Relaxed structures from a DFT study of interstitial H near the interface of GeO2 on Ge(001)

They can include metastable forms and reference structures, such as a clean host or a free molecule. Learned potentials proposed many of the starting structures, and made any amorphous part.

A periodic cell (Ge124H7O63, charge +1), relaxed in r2SCAN:
194
Lattice="11.3532 0 0 0 11.3532 0 0.4811 -0.3806 28.5721" pbc="T T T"
O 5.027 4.809 0.099
H 4.372 9.251 0.063
O 5.785 0.578 0.569
O 3.168 2.828 0.811
O 8.572 8.226 0.785
H 11.145 5.427 1.02
Ge 7.21 1.367 1.305
Ge 2.033 7.433 1.293
Ge 9.756 9.469 1.309
Ge 1.969 1.651 1.412
Ge 4.288 4.024 1.506
Ge 10.186 4.354 1.531
Ge 3.871 9.16 1.486
Ge 7.453 7.106 1.66
Ge 8.604 11.189 2.644
Ge 0.19 2.746 2.75
Ge 2.954 5.63 2.744
Ge 0.195 8.398 2.654
Ge 3.054 11.179 2.685
Ge 5.92 2.787 2.828
Ge 5.74 8.351 2.863
Ge 8.747 5.592 3.025
Ge 4.491 1.255 4.149
Ge 10.078 1.261 4.082
Ge 1.529 9.882 4.14
Ge 1.563 4.195 4.189
Ge 7.194 9.859 4.17
Ge 7.265 4.165 4.314
Ge 4.402 6.903 4.278
Ge 10.222 7.045 4.265
Ge 3.033 2.727 5.532
Ge 8.719 2.689 5.596
Ge 2.968 8.425 5.574
Ge 8.688 8.46 5.569
Ge 0.122 11.257 5.585
Ge 5.823 5.544 5.711
Ge 0.213 5.585 5.681
Ge 5.86 11.259 5.653
Ge 1.58 1.335 6.963
Ge 10.114 4.139 7.025
Ge 7.281 7.028 7.007
Ge 4.41 9.825 7.01
Ge 10.08 9.849 7.045
Ge 7.298 1.31 7.055
Ge 4.409 4.104 7.072
Ge 1.617 7.01 7.073
Ge 2.991 -0.086 8.39
Ge 0.194 2.737 8.434
Ge 8.685 5.586 8.403
Ge 5.852 8.425 8.433
Ge 8.692 -0.095 8.494
Ge 5.868 2.716 8.466
Ge 3.022 5.574 8.483
Ge 0.159 8.418 8.452
Ge 4.41 1.301 9.842
Ge 7.288 4.184 9.841
Ge 1.604 9.85 9.833
Ge 10.144 1.328 9.883
Ge 1.589 4.146 9.888
Ge 4.461 7.007 9.881
Ge 10.084 6.982 9.858
Ge 7.251 9.831 9.89
Ge 0.217 -0.112 11.28
Ge 5.789 -0.114 11.278
Ge 3.034 2.725 11.292
Ge 8.731 2.799 11.255
Ge 5.87 5.57 11.281
Ge 11.506 5.572 11.276
Ge 8.677 8.401 11.294
Ge 3.033 8.462 11.268
Ge 7.225 1.389 12.56
Ge 1.588 7.028 12.627
Ge 1.654 1.273 12.725
Ge 4.441 4.172 12.708
Ge 7.25 6.979 12.726
Ge 10.147 9.817 12.673
Ge 10.139 4.168 12.763
Ge 4.398 9.86 12.792
Ge 8.655 -0.027 13.879
Ge 0.269 2.696 14.115
Ge 5.868 2.738 14.102
Ge 2.982 5.622 14.051
Ge 11.587 8.395 14.127
Ge 8.697 5.612 14.161
Ge 5.804 8.384 14.153
Ge 3.001 -0.083 14.312
Ge 7.341 9.876 15.309
Ge 10.105 1.24 15.367
Ge 7.296 4.12 15.539
Ge 1.666 4.198 15.523
Ge 4.236 7.047 15.605
Ge 10.179 6.978 15.573
Ge 4.575 1.332 15.668
Ge 1.55 9.786 15.734
Ge 9.163 8.943 16.597
Ge 10.883 10.752 16.745
Ge 9.005 2.865 16.786
Ge 5.741 5.544 16.776
Ge 6.069 -0.179 16.876
Ge 11.357 5.303 16.922
Ge 3.363 3.098 16.998
O 10.14 4.088 17.342
Ge 2.932 8.425 17.302
H 6.951 0.619 17.832
O 4.593 4.436 17.871
O 6.678 6.532 17.916
O 8.418 8.833 18.217
O 8.586 2.071 18.318
H 0.588 5.675 18.265
Ge 4.712 9.776 18.306
O 10.792 0.119 18.374
O 2.46 2.495 18.38
O 2.101 7.506 18.648
O 3.972 -0.237 19.192
O 6.728 3.723 19.334
O 10.697 7.512 19.391
Ge 6.405 7.26 19.506
O 5.604 8.803 19.504
Ge 5.191 4.441 19.672
Ge 9.187 8.365 19.714
Ge 8.231 2.913 19.796
O 1.073 9.797 19.847
Ge 0.964 8.051 19.882
Ge 10.988 10.799 19.964
Ge 2.448 2.775 20.11
O 9.517 3.994 20.242
O 5.339 6.07 20.262
O 7.915 7.381 20.41
O 1.044 3.704 20.499
O 3.889 3.695 20.503
O 9.651 9.819 20.576
Ge 3.887 0.163 20.88
O 11.222 0.823 20.97
O 2.554 1.285 20.993
O 7.974 1.776 21.086
O 5.408 0.9 21.288
Ge 10.87 3.882 21.344
O 1.273 7.571 21.532
O 3.574 10.062 21.769
O 10.863 5.453 22.045
Ge 6.548 1.905 22.103
O 6.082 3.607 22.147
O 5.692 8.238 22.55
Ge 11.09 1.111 22.692
O 10.602 2.789 22.672
H 6.603 4.088 22.805
Ge 0.416 6.709 22.808
Ge 4.448 9.376 23.109
O 9.911 0.013 23.293
O 3.322 2.71 23.465
O 10.424 7.533 23.624
O 1.159 0.925 23.693
O 6.987 1.442 23.71
H 3.712 3.561 23.7
O 7.684 6.302 23.775
Ge 6.111 7.102 23.844
O 1.689 6.197 23.903
O 4.671 6.064 24.024
O 5.045 10.752 24.005
O 3.237 8.557 24.061
Ge 2.066 2.158 24.547
Ge 6.537 0.025 24.625
Ge 9.246 6.681 24.638
Ge 3.174 6.885 24.568
O 7.895 10.277 24.688
O 1.041 3.522 24.899
Ge 9.482 -0.326 24.962
O 10.081 5.213 25.096
O 6.032 8.225 25.189
O 10.514 9.754 25.531
H 9.445 0.896 25.854
O 2.837 1.409 25.921
Ge 11.27 4.275 25.989
O 8.741 7.619 26.037
O 6.335 0.642 26.248
O 3.075 6.712 26.301
O 1.719 10.113 26.51
Ge 7.102 8.014 26.551
O 10.392 2.979 26.787
O 11.776 7.685 26.925
Ge 11.521 9.407 26.892
Ge 2.651 0.114 27.065
O 0.878 5.072 27.221
O 6.399 6.599 27.283
Ge 1.727 6.611 27.447
O 6.921 9.46 27.514
O 4.182 10.738 27.5
O 8.146 4.364 27.637
Ge 5.92 10.926 27.558
Ge 9.367 3.22 28.206
Ge 6.964 5.402 28.44
O 10.79 9.911 28.404
O 1.771 0.692 28.462
O 8.594 1.655 28.501

A periodic cell (Ge124H7O63, net moment 1 μB), relaxed in r2SCAN:
194
Lattice="11.3532 0 0 0 11.3532 0 0.4811 -0.3806 28.5721" pbc="T T T"
O 1.337 0.841 0.017
O 4.964 4.771 0.108
H 4.343 9.34 0.111
O 5.733 0.555 0.537
O 3.121 2.782 0.812
O 8.536 8.189 0.779
H 11.121 5.381 0.974
Ge 7.168 1.343 1.292
Ge 2.014 7.443 1.262
Ge 9.718 9.44 1.305
Ge 1.972 1.595 1.496
Ge 4.223 3.993 1.524
Ge 10.167 4.322 1.524
Ge 3.848 9.164 1.536
Ge 7.429 7.079 1.697
Ge 0.181 8.388 2.649
Ge 8.571 11.172 2.639
Ge 2.903 5.624 2.746
Ge 0.165 2.72 2.76
Ge 5.887 2.771 2.828
Ge 3.074 11.168 2.767
Ge 5.727 8.346 2.878
Ge 8.745 5.568 3.033
Ge 10.047 1.237 4.092
Ge 4.491 1.253 4.202
Ge 1.536 4.175 4.202
Ge 7.181 9.843 4.189
Ge 1.506 9.866 4.162
Ge 7.246 4.146 4.316
Ge 4.377 6.885 4.278
Ge 10.211 7.037 4.269
Ge 3.02 2.727 5.551
Ge 8.701 2.677 5.603
Ge 2.951 8.409 5.583
Ge 8.679 8.452 5.578
Ge 0.105 11.252 5.599
Ge 5.812 5.537 5.713
Ge 0.199 5.577 5.691
Ge 5.862 11.248 5.682
Ge 1.563 1.331 6.98
Ge 10.095 4.134 7.036
Ge 7.267 7.021 7.018
Ge 4.394 9.814 7.023
Ge 7.29 1.307 7.079
Ge 4.393 4.104 7.083
Ge 1.604 6.999 7.086
Ge 10.066 9.842 7.058
Ge 2.978 -0.088 8.403
Ge 0.185 2.74 8.447
Ge 8.673 5.588 8.417
Ge 5.842 8.42 8.448
Ge 8.69 -0.094 8.508
Ge 5.854 2.721 8.474
Ge 3.02 5.578 8.495
Ge 0.155 8.418 8.458
Ge 1.595 9.843 9.847
Ge 4.397 1.306 9.854
Ge 10.134 1.332 9.897
Ge 1.582 4.154 9.9
Ge 7.269 4.187 9.851
Ge 4.454 7.001 9.897
Ge 10.081 6.988 9.868
Ge 7.241 9.839 9.901
Ge 0.211 -0.107 11.286
Ge 5.787 -0.097 11.29
Ge 3.027 2.737 11.306
Ge 8.719 2.811 11.257
Ge 5.861 5.569 11.304
Ge 11.506 5.586 11.291
Ge 8.674 8.412 11.3
Ge 3.035 8.461 11.275
Ge 7.213 1.416 12.581
Ge 1.597 7.03 12.647
Ge 1.638 1.282 12.727
Ge 4.431 4.175 12.742
Ge 7.251 6.992 12.731
Ge 10.136 9.832 12.689
Ge 10.115 4.182 12.758
Ge 4.396 9.861 12.784
Ge 8.64 -0.006 13.896
Ge 11.587 2.712 14.097
Ge 5.869 2.754 14.148
Ge 2.977 5.628 14.092
Ge 0.241 8.411 14.13
Ge 8.697 5.633 14.171
Ge 5.808 8.399 14.15
Ge 3.014 -0.075 14.281
Ge 7.336 9.887 15.328
Ge 10.076 1.277 15.386
Ge 1.643 4.147 15.512
Ge 7.274 4.198 15.574
Ge 4.299 7.05 15.609
Ge 10.197 6.991 15.58
Ge 4.541 1.307 15.666
Ge 1.568 9.818 15.711
Ge 9.191 8.975 16.584
Ge 10.907 10.796 16.735
Ge 8.965 2.921 16.795
Ge 6.056 -0.178 16.905
Ge 3.364 3.082 16.938
Ge 11.371 5.293 16.909
Ge 5.654 5.493 16.889
Ge 2.976 8.446 17.234
O 10.127 4.113 17.364
O 4.503 4.306 17.582
H 6.939 0.651 17.836
O 6.442 6.477 18.164
O 8.448 8.863 18.211
H 0.603 5.644 18.258
O 10.823 0.174 18.378
O 8.478 2.212 18.364
O 2.554 2.486 18.425
Ge 4.707 9.774 18.366
O 2.116 7.456 18.512
O 3.954 -0.209 19.253
O 10.717 7.498 19.394
O 6.709 3.944 19.583
O 5.502 8.791 19.634
Ge 6.372 7.274 19.719
Ge 9.235 8.41 19.695
O 1.147 9.744 19.714
Ge 8.236 3.093 19.833
Ge 1.024 7.999 19.773
Ge 11.109 10.79 19.92
Ge 2.605 3.026 20.069
O 9.58 4.121 20.249
O 3.792 4.268 20.357
O 1.092 3.755 20.514
O 7.959 7.519 20.472
O 9.757 9.853 20.565
Ge 5.477 4.493 20.72
Ge 3.979 0.241 20.913
O 5.606 6.217 20.902
O 11.567 0.726 20.981
O 2.996 1.683 21.166
O 8.022 1.965 21.165
Ge 10.93 3.984 21.345
O 1.453 7.507 21.391
O 5.598 0.641 21.456
O 3.488 10.223 21.883
Ge 6.551 1.952 22.094
O 10.918 5.529 22.128
O 5.793 3.528 22.167
O 6.041 8.878 22.511
Ge 11.22 1.137 22.633
O 10.644 2.778 22.577
Ge 0.712 6.679 22.748
H 3.396 2.56 22.861
Ge 4.459 9.465 23.108
O 9.99 0.039 23.196
O 8.535 7.452 23.473
O 1.23 0.946 23.706
O 6.949 1.521 23.743
O 1.984 5.934 23.665
Ge 7.217 8.517 23.736
O 3.458 2.793 23.802
O 11.14 7.683 23.87
O 3.447 8.315 23.876
H 4.526 4.81 24.015
O 4.751 5.746 24.14
O 4.879 10.766 24.24
O 7.788 10.26 24.298
Ge 3.333 6.68 24.514
Ge 6.396 0.135 24.61
Ge 2.057 2.182 24.654
Ge 9.442 -0.307 24.8
Ge 9.751 7.035 24.759
O 0.929 3.485 24.852
O 10.12 5.35 25.062
O 6.263 8.152 25.135
O 10.345 9.768 25.517
H 9.085 0.858 25.688
Ge 11.218 4.299 25.961
O 2.706 1.504 26.115
O 3.029 6.786 26.227
O 8.872 7.607 26.196
O 6.537 0.528 26.278
O 1.59 10.206 26.396
Ge 7.179 7.897 26.622
O 10.298 3.011 26.724
O 11.706 7.695 26.767
Ge 11.452 9.417 26.851
Ge 2.623 0.072 27.101
O 0.865 5.082 27.157
O 6.369 6.554 27.319
O 4.202 10.675 27.271
Ge 1.688 6.645 27.381
O 6.96 9.395 27.508
Ge 5.923 10.827 27.557
O 8.08 4.325 27.662
Ge 9.327 3.2 28.203
O 10.731 9.874 28.368
O 8.568 1.621 28.482
Ge 6.913 5.349 28.497

A periodic cell (Ge124H7O63, charge -1), relaxed in r2SCAN:
194
Lattice="11.3532 0 0 0 11.3532 0 0.4811 -0.3806 28.5721" pbc="T T T"
O 5.002 4.81 0.128
H 4.383 9.222 0.068
O 5.796 0.476 0.644
O 3.149 2.816 0.838
O 8.575 8.22 0.8
H 11.144 5.397 1.016
Ge 7.198 1.335 1.325
Ge 2.022 7.424 1.256
Ge 9.755 9.475 1.3
Ge 1.954 1.639 1.45
Ge 4.272 4.014 1.528
Ge 10.177 4.336 1.533
Ge 3.861 9.148 1.483
Ge 7.448 7.102 1.664
Ge 0.199 8.396 2.638
Ge 2.938 5.635 2.743
Ge 3.058 11.167 2.695
Ge 8.611 11.184 2.661
Ge 0.181 2.745 2.773
Ge 5.916 2.776 2.834
Ge 5.735 8.35 2.863
Ge 8.748 5.59 3.025
Ge 10.076 1.258 4.099
Ge 1.528 9.874 4.141
Ge 4.489 1.248 4.157
Ge 1.556 4.2 4.198
Ge 7.192 9.855 4.174
Ge 7.264 4.164 4.313
Ge 4.398 6.902 4.277
Ge 10.223 7.048 4.257
Ge 3.03 2.726 5.532
Ge 8.716 2.692 5.603
Ge 2.969 8.425 5.578
Ge 8.688 8.459 5.567
Ge 0.126 11.254 5.591
Ge 5.822 5.544 5.711
Ge 0.21 5.592 5.684
Ge 5.861 11.257 5.659
Ge 1.581 1.338 6.968
Ge 10.112 4.146 7.029
Ge 7.282 7.03 7.008
Ge 4.41 9.826 7.017
Ge 10.079 9.849 7.043
Ge 7.295 1.315 7.057
Ge 4.407 4.103 7.066
Ge 1.618 7.011 7.074
Ge 2.994 -0.079 8.398
Ge 0.197 2.745 8.438
Ge 8.685 5.593 8.411
Ge 0.161 8.421 8.448
Ge 5.856 8.428 8.44
Ge 8.694 -0.088 8.489
Ge 5.863 2.72 8.463
Ge 3.027 5.574 8.479
Ge 7.279 4.188 9.836
Ge 1.606 9.848 9.83
Ge 4.41 1.314 9.852
Ge 10.144 1.333 9.878
Ge 1.594 4.157 9.891
Ge 4.467 6.998 9.879
Ge 10.091 6.994 9.86
Ge 7.255 9.848 9.89
Ge 8.724 2.806 11.241
Ge 0.22 -0.107 11.271
Ge 5.793 -0.1 11.285
Ge 3.037 2.745 11.303
Ge 5.873 5.567 11.292
Ge 11.518 5.59 11.281
Ge 8.687 8.421 11.29
Ge 3.039 8.453 11.255
Ge 7.225 1.413 12.569
Ge 1.61 7.036 12.644
Ge 1.652 1.275 12.71
Ge 4.441 4.186 12.741
Ge 10.127 4.18 12.733
Ge 7.261 7.001 12.708
Ge 10.157 9.833 12.682
Ge 4.401 9.847 12.769
Ge 8.654 -0.012 13.883
Ge 0.243 2.704 14.069
Ge 5.874 2.747 14.131
Ge 2.997 5.653 14.101
Ge 8.717 5.65 14.134
Ge 0.266 8.424 14.14
Ge 5.808 8.382 14.143
Ge 3.011 -0.099 14.27
Ge 7.341 9.875 15.298
Ge 10.083 1.283 15.365
Ge 1.659 4.136 15.469
Ge 7.279 4.23 15.51
Ge 4.554 1.272 15.634
Ge 10.216 6.994 15.566
Ge 4.294 7.088 15.654
Ge 1.583 9.819 15.762
Ge 9.191 8.973 16.575
Ge 8.956 2.954 16.715
Ge 10.898 10.812 16.751
Ge 6.062 -0.212 16.885
Ge 3.356 3.03 16.888
Ge 11.396 5.281 16.878
Ge 5.661 5.483 16.863
O 10.134 4.119 17.296
Ge 3.012 8.502 17.365
O 4.545 4.23 17.452
H 6.981 0.667 17.726
O 8.373 2.199 18.187
H 0.647 5.629 18.217
O 6.416 6.445 18.151
O 8.425 8.849 18.18
O 2.525 2.452 18.332
O 10.787 0.172 18.39
Ge 4.816 9.815 18.508
O 2.141 7.441 18.573
O 10.704 7.482 19.257
O 4.387 -0.099 19.419
O 6.748 3.961 19.596
O 1.126 9.725 19.619
Ge 9.222 8.364 19.659
O 5.604 8.726 19.66
Ge 8.161 2.902 19.773
Ge 6.39 7.168 19.753
Ge 0.971 7.988 19.774
Ge 11.097 10.765 19.93
Ge 2.631 2.958 20.017
O 9.602 3.829 20.14
O 3.794 4.255 20.122
O 1.089 3.68 20.392
O 8.011 7.391 20.428
O 9.769 9.778 20.542
Ge 5.438 4.384 20.714
O 7.793 1.59 20.823
O 5.62 6.129 20.931
O 11.54 0.649 21.035
O 2.945 1.575 21.009
Ge 4.227 0.381 21.113
Ge 10.934 3.807 21.253
O 1.201 7.58 21.456
O 3.559 10.318 21.921
O 5.662 0.767 21.964
O 10.863 5.378 21.983
O 5.527 3.425 22.135
Ge 6.875 2.19 22.311
O 10.715 2.713 22.592
H 7.939 3.295 22.6
O 5.656 8.437 22.607
Ge 11.168 1.036 22.698
Ge 11.722 6.675 22.724
O 9.909 -0.012 23.241
Ge 4.392 9.528 23.222
O 3.242 2.702 23.52
O 10.386 7.501 23.555
O 7.645 6.394 23.685
O 1.132 0.89 23.842
H 3.929 3.308 23.82
O 1.635 6.215 23.846
Ge 6.053 7.152 23.751
O 4.605 6.118 23.904
O 7.072 1.545 23.968
O 3.143 8.598 24.036
O 4.943 10.705 24.402
Ge 3.123 6.915 24.486
Ge 2.026 2.175 24.627
Ge 9.182 6.692 24.57
Ge 6.485 0.107 24.694
O 7.829 10.301 24.713
Ge 9.42 -0.303 24.906
O 0.979 3.54 24.919
O 9.996 5.223 25.09
O 5.94 8.14 25.205
O 10.459 9.78 25.519
H 9.446 0.93 25.781
Ge 11.194 4.3 25.975
O 8.698 7.608 26.001
O 2.784 1.502 26.057
O 3.022 6.69 26.229
O 6.36 0.652 26.377
Ge 7.056 7.986 26.515
O 1.685 10.159 26.513
O 10.359 2.985 26.799
O 11.751 7.729 26.925
Ge 11.481 9.45 26.864
Ge 2.625 0.136 27.113
O 0.788 5.114 27.218
O 6.385 6.578 27.305
Ge 1.693 6.625 27.388
O 6.854 9.398 27.529
O 4.139 10.77 27.617
Ge 5.894 10.89 27.601
O 8.117 4.335 27.678
Ge 9.344 3.193 28.22
O 10.754 9.927 28.395
O 1.726 0.661 28.528
O 8.585 1.625 28.527
Ge 6.945 5.394 28.456

A periodic cell (Ge124H7O63, net moment 1 μB), relaxed in r2SCAN:
194
Lattice="11.3532 0 0 0 11.3532 0 0.4811 -0.3806 28.5721" pbc="T T T"
O 5.034 4.822 0.092
H 4.407 9.188 0.095
O 5.926 0.342 0.566
O 3.18 2.82 0.813
O 8.596 8.235 0.804
H 11.125 5.425 1.056
Ge 7.238 1.308 1.289
Ge 2.049 7.457 1.336
Ge 9.774 9.469 1.347
Ge 1.97 1.654 1.415
Ge 4.301 4.027 1.494
Ge 3.884 9.166 1.514
Ge 10.171 4.35 1.569
Ge 7.431 7.111 1.594
Ge 2.963 5.625 2.748
Ge 0.197 8.389 2.687
Ge 3.045 11.179 2.694
Ge 8.627 11.186 2.681
Ge 0.192 2.743 2.763
Ge 5.92 2.749 2.793
Ge 5.748 8.339 2.869
Ge 8.698 5.597 3.009
Ge 4.487 1.247 4.147
Ge 10.09 1.259 4.107
Ge 1.564 4.192 4.194
Ge 7.197 9.848 4.18
Ge 1.529 9.878 4.159
Ge 7.25 4.139 4.299
Ge 4.409 6.893 4.286
Ge 10.193 7.03 4.262
Ge 3.028 2.719 5.535
Ge 8.71 2.684 5.601
Ge 2.968 8.414 5.582
Ge 8.679 8.45 5.581
Ge 0.124 11.249 5.607
Ge 5.816 5.519 5.712
Ge 0.193 5.573 5.677
Ge 5.849 11.246 5.655
Ge 1.576 1.332 6.976
Ge 10.101 4.133 7.035
Ge 7.27 7.012 7.011
Ge 4.4 9.817 7.021
Ge 7.282 1.303 7.056
Ge 4.394 4.093 7.076
Ge 1.599 7 7.068
Ge 10.069 9.84 7.053
Ge 2.978 -0.094 8.404
Ge 0.18 2.729 8.444
Ge 8.67 5.578 8.417
Ge 5.839 8.409 8.44
Ge 8.674 -0.104 8.496
Ge 5.847 2.706 8.469
Ge 3.002 5.561 8.482
Ge 0.145 8.405 8.454
Ge 7.259 4.176 9.845
Ge 1.582 9.837 9.837
Ge 4.392 1.296 9.856
Ge 10.12 1.319 9.884
Ge 1.573 4.141 9.897
Ge 4.441 6.989 9.881
Ge 10.069 6.978 9.868
Ge 7.234 9.825 9.896
Ge 8.697 2.787 11.25
Ge 5.772 -0.119 11.288
Ge 11.539 -0.126 11.281
Ge 3.013 2.721 11.307
Ge 5.843 5.556 11.296
Ge 11.487 5.565 11.287
Ge 3.013 8.442 11.261
Ge 8.658 8.396 11.305
Ge 7.198 1.39 12.579
Ge 1.577 7.018 12.635
Ge 1.615 1.261 12.718
Ge 4.418 4.161 12.738
Ge 10.092 4.16 12.746
Ge 7.226 6.976 12.732
Ge 10.115 9.818 12.694
Ge 4.375 9.839 12.775
Ge 8.616 -0.027 13.912
Ge 5.849 2.725 14.141
Ge 11.555 2.684 14.086
Ge 2.956 5.617 14.078
Ge 11.57 8.39 14.128
Ge 8.667 5.601 14.163
Ge 5.777 8.38 14.156
Ge 2.978 -0.108 14.275
Ge 7.293 9.877 15.344
Ge 10.059 1.253 15.399
Ge 1.606 4.138 15.475
Ge 4.501 1.288 15.648
Ge 7.26 4.155 15.573
Ge 4.265 7.029 15.615
Ge 10.162 6.969 15.564
Ge 1.539 9.786 15.724
Ge 9.149 8.942 16.589
Ge 10.873 10.76 16.75
Ge 8.957 2.893 16.822
Ge 6.001 -0.183 16.917
Ge 3.31 3.066 16.897
Ge 11.344 5.279 16.894
Ge 5.632 5.453 16.86
Ge 2.951 8.427 17.263
O 10.109 4.102 17.376
O 4.463 4.278 17.531
H 6.897 0.669 17.813
O 6.449 6.401 18.135
H 0.607 5.671 18.216
O 8.407 8.792 18.208
O 10.78 0.131 18.383
O 8.495 2.145 18.37
O 2.46 2.503 18.35
Ge 4.676 9.759 18.394
O 2.086 7.479 18.565
O 3.859 11.029 19.316
O 10.692 7.49 19.404
O 6.661 3.832 19.517
O 5.546 8.744 19.569
Ge 6.362 7.211 19.683
Ge 9.195 8.377 19.706
Ge 0.982 8.017 19.822
O 1.081 9.761 19.791
Ge 8.179 2.986 19.858
Ge 2.506 2.997 20.022
Ge 11.026 10.794 19.961
O 9.49 4.044 20.308
O 3.765 4.17 20.303
O 1.018 3.828 20.39
O 7.944 7.425 20.464
O 9.671 9.833 20.561
Ge 5.442 4.385 20.666
O 5.592 6.121 20.84
Ge 3.821 0.257 20.952
O 11.366 0.78 20.989
O 2.698 1.587 21.019
O 7.942 1.868 21.178
O 5.453 0.747 21.343
Ge 10.906 3.943 21.329
O 1.378 7.504 21.445
O 3.261 10.389 22.047
Ge 6.467 1.918 22.133
O 10.83 5.507 22.089
O 5.859 3.569 22.162
O 5.304 8.424 22.399
Ge 11.22 1.133 22.697
O 10.765 2.821 22.654
H 8.62 5.962 22.785
Ge 0.526 6.723 22.769
Ge 4.222 9.517 23.219
O 10.013 0.07 23.316
Ge 5.913 7.038 23.383
O 3.498 2.714 23.576
O 1.28 0.945 23.707
O 8.274 6.191 23.66
O 10.71 7.656 23.705
O 6.868 1.51 23.761
H 3.86 3.571 23.841
O 1.708 6.126 23.891
O 4.473 6.073 23.9
O 3.062 8.627 24.178
O 4.971 10.739 24.231
Ge 2.21 2.133 24.594
Ge 3.11 6.924 24.593
O 7.907 10.354 24.618
Ge 6.509 0.058 24.657
Ge 9.597 6.728 24.722
O 6.141 8.065 24.845
Ge 9.489 -0.271 24.957
O 1.216 3.485 25.037
O 10.401 5.29 25.265
O 10.477 9.797 25.599
H 9.438 0.95 25.848
O 2.951 1.324 25.947
O 8.789 7.582 26.011
Ge 11.47 4.241 26.137
O 6.39 0.614 26.316
O 3.073 6.762 26.335
Ge 7.07 7.877 26.286
O 1.728 10.073 26.557
O 10.504 2.968 26.87
Ge 11.512 9.403 26.926
O 11.758 7.668 26.972
Ge 2.684 0.063 27.101
O 6.404 6.466 27.07
O 6.801 9.282 27.305
O 1.048 5.043 27.387
Ge 1.766 6.656 27.514
Ge 5.948 10.807 27.534
O 8.168 4.309 27.635
O 4.2 10.704 27.595
Ge 9.397 3.195 28.232
Ge 6.969 5.4 28.339
O 1.78 0.686 28.466
O 8.63 1.62 28.502
O 10.818 9.916 28.452
